At the LDA+U level, InSnCrF6 in P3 shows a total magnetic moment per atom of 0.3 μ_B/atom.

According to PBEsol, a (11$\bar{2}$0) slab of MnFePdNi intermetallic in #156 (t$_{film}$ = 6.4 Å) (remark: doubtful) has a total magnetic moment per atom of 0.9 μ_B/atom.

According to HSEsol, a (100) slab of cesium vanadium selenide CsVSe$_{2}$ in #15 (t$_{film}$ = 10.5 Å) has a total magnetic moment per atom of 0.5 μ_B/atom.

At the optB88-vdW level, a film with its surfaces parallel to the (10$\bar{1}$0) planes of Zr$_{3}$CoNi$_{2}$Al$_{3}$ intermetallic (~12 Å thick, indexed on the ordered crystal's axes, outermost Ni replaced by Fe) shows a total magnetic moment per atom of 0.0 μ_B/atom.

According to LDA, CoAg$_{3}$Cu$_{2}$ intermetallic in #156 has a total magnetic moment per atom of 0.0 μ_B/atom.

According to BEEF-vdW, a (11-20) film of PtFeO2 (about 8 Å thick (on the ordered crystal's own axes), with Co for the outermost Fe) has a total magnetic moment per atom of 0.4 μ_B/atom.

According to PBEsol, the (100) surface of SrFeRhAs2 in I-4m2 (4.0 Å film) has a total magnetic moment per atom of 0.5 μ_B/atom.

At the HISS level, the (100) surface of PdCrO4 in I41md (9.5 Å film) shows a total magnetic moment per atom of 0.2 μ_B/atom.

According to PBEsol, a (001) film of NiCu (about 8 Å thick ({10-11} on the underlying hexagonal axes)) has a total magnetic moment per atom of 0.1 μ_B/atom.

According to r2SCAN, L12 Fe$_{3}$Ni has a total magnetic moment per atom of 2.3 μ_B/atom.

According to PBEsol, the (110) surface of FePt2Au in P4/mmm (7.8 Å film) has a total magnetic moment per atom of 1.0 μ_B/atom.

At the HISS level, the vanadium tin selenide VSnSe$_{4}$ in #2 shows a total magnetic moment per atom of 0.2 μ_B/atom.